Compound & Space group & Case & Functional & Remark & Result \\
\hline
low-temperature triclinic IrTe$_{2}$ & - & - & HSE06 & - & density of states within about 0.4 eV of the Fermi energy 0.308 states/eV per atom \\
Fe$_{4}$Co$_{2}$Pt$_{5}$Ni$_{5}$ & Amm2 & Ag-on-Pt substitution (next to 2 Co, 4 Fe, 2 Ni and 4 Pt), 1 in every 10 substituted & vdW-DF2 & doubtful: it includes the strain energy of another functional's geometry & substitutional energy 1.0 eV \\
FeCo2 & C2/m & (110) surface, 10.2 Å film & r2SCAN & - & surface energy γ 2.7 J m⁻² \\
Ir$_{7}$Pt & Fm$\bar{3}$m & neutral Ir vacancy defect (next to 12 Ir), 32 atoms/cell & r2SCAN+SOC & - & density of states within about 0.4 eV of the Fermi energy 1.052 states/eV per atom \\
Hf$_{6}$PtIn$_{2}$ & P$\bar{6}$2m & - & r2SCAN & - & density of states within about 0.4 eV of the Fermi energy 0.832 states/eV per atom \\
Mo$_{2}$O$_{3}$ & - & slab cut parallel to the (10$\bar{1}$1) plane, slab thickness of about 10 Å & PBEsol+DMFT & - & max. long-lived d moment (PM state) 0.480 Bohr magnetons; highest instantaneous on-site magnetic moment of the d electrons 1.712 Bohr magnetons; quasiparticle mass renormalisation 1.467 \\
ZnN4H8Cl2 & C2/m & Se substituting for Cl, 1 in 6 & r2SCAN+D4 & - & total spin magnetic moment of the cell 1 Bohr magnetons; highest spin magnetic moment among all atomic sites 0.583 Bohr magnetons \\
HfMoFe$_{4}$ & F$\bar{4}$3m & - & r2SCAN & - & density of states within about 0.4 eV of the Fermi energy 0.764 states/eV per atom; spin polarization around the Fermi energy 40.67 %; highest spin magnetic moment among all atomic sites 2.588 Bohr magnetons \\
TiNb2C2 & C2/c & - & r2SCAN & - & lattice constant a 5.378 Å; b-axis lattice constant 9.414 Å; length of lattice vector c 5.385 Å; theoretical density 6.645 g/cc; mean nearest-neighbour (NN) spacing 2.128 Å; interaxial angle β in the conventional cell 109.1 degrees \\
TaWMoP$_{3}$ & P$\bar{6}$m2 & Zr-on-Ta substitution (site 1 of 2), 1 in every 6 substituted & rev-vdW-DF2 & - & density of states within about 0.4 eV of the Fermi energy 0.425 states/eV per atom \\
Hf$_{2}$ZrVN$_{4}$ & R3m & (11$\bar{2}$0) slab, slab thickness = 7.9 Å & HSE06 & - & density of states within about 0.2 eV of the Fermi energy 0.349 states/eV per atom \\
ZrTiGe & I4/mmm & - & r2SCAN & - & density of states within about 0.2 eV of the Fermi energy 0.941 states/eV per atom \\
V3W3Mo2 & Immm & (010) surface, 4.4 Å film & HSE06 & doubtful: the k-mesh, or the interpolation on it, may be too coarse & density of states within about 0.2 eV of the Fermi energy 0.841 states/eV per atom \\
Rb$_{4}$MnBr$_{6}$ & R$\bar{3}$c & - & r2SCAN & - & highest spin magnetic moment among all atomic sites 4.641 Bohr magnetons \\
Cu$_{3}$Nb$_{2}$O$_{8}$ & P$\bar{1}$ & (001) slab, slab thickness = 11.5 Å & PBEsol & not the ground state & magnetic moment per atom 0.2 μB/atom \\
ordered PbS0.25Se0.25Te0.5 & Cm & (010) surface, 4.4-Å-thick slab & PBEsol & - & ionisation energy 4.7 eV \\
ScMnFe$_{4}$ & F$\bar{4}$3m & Os-on-Fe substitution, 1 in every 16 substituted & r2SCAN+rVV10 & - & density of states within about 0.4 eV of the Fermi energy 0.970 states/eV per atom; spin polarization around the Fermi energy -35.35 %; total spin magnetic moment of the cell 45.91 Bohr magnetons; highest spin magnetic moment among all atomic sites 3.748 Bohr magnetons \\
FeCo$_{3}$Ni$_{3}$ & P6$_{3}$/m & neutral Ni-on-Co antisite, 28 atoms/cell & PBEsol & - & density of states within about 0.4 eV of the Fermi energy 0.823 states/eV per atom; spin polarization around the Fermi energy -51.20 %; total spin magnetic moment of the cell 36.72 Bohr magnetons; highest spin magnetic moment among all atomic sites 2.660 Bohr magnetons \\
Hf$_{6}$VAs$_{2}$ & P$\bar{6}$2m & - & HSE06 & - & density of states within about 0.2 eV of the Fermi energy 0.570 states/eV per atom \\
BaCu2Se2 & P-3m1 & (11-20) surface, 4.2 Å film & PET-MAD-S 1.6 (machine-learned potential) & - & surface energy γ 0.3 J m⁻² \\
Sn2BiTaO6 & R3 & Ga substituting for Sn (site 2 of 2), 1 in 8 & rMS-RPBEl & doubtful: it includes the strain energy of another functional's geometry & substitutional energy 0.9 eV \\
SrPtO3 & R-3 & - & HSEsol+SOC & - & computed E$_{gap}$ 3.0 eV \\
double perovskite Sr$_{2}$ScSbO$_{6}$ & P2$_{1}$/c & (010) slab, slab thickness = 11.4 Å & r2SCAN & - & ionisation energy 6.3 eV \\
BaMg$_{2}$Ag$_{4}$Zn & R$\bar{3}$m & Li-on-Ag substitution (13-fold site), 1 in every 16 substituted & HSE06 & - & substitutional energy 0.0 eV \\
SnHg$_{3}$Se$_{4}$ & I$\bar{4}$2m & (100) slab, slab thickness = 9.4 Å & PBEsol & - & work function Φ 4.3 eV \\
RuRh$_{8}$ & - & slab cut parallel to the (100) plane, film thickness ~8 Å, {110}-oriented with respect to the parent cubic axes & HSEsol & - & work function Φ 4.4 eV \\
TlInAs$_{2}$P$_{4}$Se$_{12}$ & P1 & - & LDA & doubtful: it includes the strain energy of another functional's geometry & mixing enthalpy with respect to P21 TlAsP$_{2}$Se$_{6}$ and P21 InAsP$_{2}$Se$_{6}$ 0.475 meV per atom \\
Au$_{3}$Cu$_{12}$Zn$_{10}$Ag$_{2}$ & C2 & two widely spaced dopants & PBEsol & doubtful & density of states within about 0.4 eV of the Fermi energy 0.309 states/eV per atom; defect pairing energy (negative when pairing is favourable) -0.054 eV \\
WNi3 & P63/mmc & (10-10) surface, 8.7 Å film & vdW-DF-cx & doubtful: it includes the strain energy of another functional's geometry & surface energy γ 2.7 J m⁻² \\
Ba2CrO3F & P4/nmm & (100) surface, 7.9 Å film & PBEsol & - & ionisation energy 1.7 eV \\
Fe$_{2}$Al & I4$_{1}$/amd & (110) slab, slab thickness = 3.8 Å & HISS & - & magnetic moment per atom 2.0 μB/atom \\
Cd$_{2}$Hg$_{2}$SSe$_{3}$ & R3m & neutral Se-on-S antisite, 32 atoms/cell & HSE06 & - & computed widest gap in the density of states around E$_{F}$ 0.502 eV; computed E$_{LUMO}$ − E$_{HOMO}$ 0.502 eV \\